Formula & Space group & Case & Method & Remark & Result \\
\hline
monoclinic ZrO2 & - & (N_O–Si_Zr) defect complex, charge 0, spin 1/2, on the O site with 4 Zr at a mean 2.21 Å, about C1 symmetry, nucleus: Zr with 6 O at 2.00 to 2.27 Å and 1 N at 2.86 Å, 2.86 Å from the atom with the most spin & HSE06 & this charge is never the stable one; the isotropic part is numerically unsure by about 3 MHz; the isotropic part lacks core polarization & isotropic component of the ⁹¹Zr hyperfine tensor -0.60 MHz \\
2H-AlN & - & (Mg_Al–V_Al) defect complex, charge -1, spin 3/2, about Cs symmetry, nucleus: Mg with 4 N at 2.00 to 2.03 Å, part of the defect, 2.02 Å from the atom with the most spin & HSE06 & the isotropic part lacks core polarization & principal value of A(²⁵Mg) with the lowest magnitude 0.67 MHz; ²⁵Mg principal hyperfine coupling constant of intermediate magnitude 1.09 MHz; magnesium-25 hyperfine interaction along the principal axis of strongest coupling 1.17 MHz \\
aqueous cleavage of the In-O bond of In(OH)2(H2O)-OSn(OH)3 (a cluster model of an oxide of In, Ga, Zn or Sn, such as IGZO or ITO) by oxalic acid & - & 3 additional explicit water molecules, 1 M etchant, pathway in which the metal first binds the incoming group & PBE0-D3(BJ)/SMD//B3LYP-D4 & this method missed its lab check; no saddle was found, so a constrained structure stands in for it; includes the metal's uptake of water; the metal may hold too few waters; forms with a further bridge, which can be much lower, were left out & ΔG(separated reactants → transition state 2) for forming the In–O bond at 25 °C -78.1 kJ/mol \\
bare (-111) surface of monoclinic HfO2 & - & surface O atom (bonded to 2 Hf, and to C of the adsorbate; level with the adsorbate-free surface's top heavy atom) beside intact adsorbed CF3COOH, at a coverage of 0.76/nm² & r2SCAN on r2SCAN+rVV10 geometries & at best metastable, as a reacted form is lower; a bond of the surface opens & ground-state partial charge on O from Bader analysis -1.27 e; q_Bader(O) with the core hole (hole charge included) -0.75 e \\
(101) face of alpha-cristobalite SiO2 with 2.4 O-bound trimethylsilyl groups and 2.4 OH groups per square nanometre & - & F atom (bonded to Si of the surface) of reacted SF4 (split into CH3F3S (with CH3 from the slab, with no bond to the surface) and F (on Si)), at a coverage of 0.61/nm² & r2SCAN ΔSCF on r2SCAN+rVV10 geometries & its lab check passed, but had no case like this; one of several forms of this termination; other products may be lower & F 1s core-level binding energy (CLBE, from the surface's pre-adsorption vacuum level, aligned to one measured peak) 691.10 eV \\
amorphous InGaZnO_x (In/Ga/Zn molar ratio 1/3/6) & - & O atom (bonded to 2 Ga and 2 Zn; 2.83 Å from the defect) at an O vacancy (charge +2; the missing O was bonded to 1 Ga and 2 Zn; nearest metals Zn at 2.3 Å, Zn at 2.4 Å, Zn at 2.9 Å, Ga at 3.0 Å and Ga at 3.1 Å) & r²SCAN & not checked against measurements; a learned potential made the glass; includes a lasting rearrangement of the glass; without the cell's charged background, about 0.2 eV higher per unit of positive charge; with the core hole its sign may differ & initial-state contribution to the O 1s binding energy shift from the average over O atoms in the defect-free film 0.20 eV; initial-state contribution to the O 1s binding energy shift, referenced to the same atom with no defect present 0.09 eV \\
a-InGaZnO4 (6.9 OH/nm²) & - & band of the Si-C stretch of CH3 bonded to Si (mixed with the rock of CH3 bonded to Si; 2 modes per cell) at the reacting site after the step O-H* + O-SiMe2(NMe2)* → (O)2SiMe2* + HNMe2 (earlier: SiMe2(NMe2)2 binds at O-H and loses NMe2 as HNMe2), computational cell 1.2 nm² in area & PBEsol & one small patch, and a learned potential made the glass; the product may have lower forms & average bond length for the stretching mode 1.875 Å \\
bare MgO(100) & - & etch step SF4(g) → F (on 1 Mg) + SF3 (on 2 Mg and 1 O), with the surface's Mg-O parted (SF4 breaking its S-F bond), 1.41 nm² cell & rev-vdW-DF2//r2SCAN+rVV10 & not checked against measurements; a barrierless path may exist; the path starts from an adduct; the saddle covers only a later part of the step; the saddle covers only part of the step & reverse barrier 0.10 eV \\
amorphous Ga2O3 & - & O atom (bonded to 3 Ga; 2.52 Å from the defect) at an O vacancy with one H 3.0 Å away (charge -1; as H on metal; the missing O was bonded to 3 Ga; the metals nearest to the vacant site are Ga at 1.0 Å, Ga at 1.8 Å, Ga at 2.5 Å, Ga at 3.0 Å and Ga at 3.2 Å) & r²SCAN & not checked against measurements; a learned potential made the glass; metals trap two of the electrons; includes a lasting rearrangement of the glass; without the cell's charged background, about 0.2 eV higher per unit of positive charge; with the core hole its sign may differ & initial-state contribution to the O 1s binding energy shift from the average over O atoms in the defect-free film -0.82 eV; initial-state contribution to the O 1s binding energy shift, referenced to the same atom with no defect present 0.13 eV \\
4H-SiC & P63mc & F on C's site next to Sc on Si's site, 4H polytype, charge 0, on the C site with 4 Si at 1.89 Å and the Si site with 4 C at 1.89 to 1.90 Å, atom: Si with 1 F at 1.64 Å and 3 C at 1.83 to 1.84 Å, 1.6 Å from the defect & r²SCAN & - & ground-state q_Bader(Si) 2.86 e; defect-induced change in the Bader charge on silicon 0.12 e \\
amorphous GaZnO_x (Ga/Zn = 1/5) & - & O atom (bonded to 2 Ga and 1 Zn; 3.49 Å from the defect) at an O vacancy holding one H (charge -1; as H on metal; the missing O was bonded to 1 Ga and 3 Zn; nearest metals Zn at 1.6 Å, Zn at 2.2 Å, Zn at 2.2 Å, Ga at 2.3 Å and Zn at 3.3 Å) & HSE06 on r2SCAN geometries & such values missed their lab check; a learned potential made the glass; it may ionize in a larger cell; metals trap two of the electrons, and in HSE06 such forms are almost never as stable as charge +1 & ¹⁷O quadrupolar coupling constant C_Q 4.75 MHz \\
Rh(cyclo-CCHCHCHCH)(C2H4)2 adsorbed on the Rh(100) surface & - & - & rev-vdW-DF2 & an adsorbate's ring lies on the surface, and has nearly left its metal & shortest bond from adsorbate Rh to surface Rh 2.64 Å; minimum adsorbate–surface C–Rh distance 2.02 Å; minimum adsorbate–surface H–Rh distance 1.92 Å; max. Rh-C bond length (adsorbate) 2.18 Å; longest carbon-carbon bond length in the adsorbate 1.49 Å; r(C–H) within the adsorbate 1.16 Å \\
gas-phase addition MoO2Cl2 + SiH3N(CH3)2 → MoO(N(CH3)2)(SiH3O)Cl2 & - & - & transition-state theory with Eckart tunneling on PW6B95-D3(BJ)//ωB97X-D3(BJ) & not checked against measurements; may be far slower at low pressure & log10 of the high-pressure-limit rate constant (cm³ molecule⁻¹ s⁻¹) at 100 °C -18.1; log10 of the high-pressure-limit rate constant (cm³ molecule⁻¹ s⁻¹) at 200 °C -17.8; log10 of the high-pressure-limit rate constant (cm³ molecule⁻¹ s⁻¹) at 300 °C -17.5; log10 of the high-pressure-limit rate constant (cm³ molecule⁻¹ s⁻¹) at 400 °C -17.3 \\
BAs & F-43m & under equibiaxial tensile strain in the (110) plane, relaxed along the normal & r²SCAN & - & dilatation (V − V0)/V0 at ε_biaxial = 12% 23.7 %; dilatation (V − V0)/V0 at ε_biaxial = 14% 28.0 %; dilatation (V − V0)/V0 at ε_biaxial = 16% 32.5 %; dilatation (V − V0)/V0 at ε_biaxial = 18% 37.0 %; dilatation (V − V0)/V0 at ε_biaxial = 20% 41.5 % \\
amorphous InZnO_x (In/Zn = 5/1) & - & O atom (bonded to 3 In and 1 Zn; 3.87 Å from the defect) at an O vacancy (charge +2; the missing O was bonded to 4 In; nearest metals In at 1.8 Å, In at 2.4 Å, In at 2.9 Å, In at 3.0 Å and Zn at 3.2 Å) & r²SCAN & such values missed their lab check; a learned potential made the glass & ¹⁷O quadrupolar coupling constant C_Q 2.00 MHz; electric field gradient asymmetry parameter 0.53 \\
Hf(CH3O)Cl3···CH3OH precursor complex on the gas-phase protolysis pathway to Hf(CH3O)2Cl2 + HCl & - & singlet state & ωB97X-D3(BJ) & - & relative entropy at 298 K and 1 bar (vs. separated reactants) -151.4 J/(mol K); Hirshfeld charge of the first reactant fragment -0.22 e \\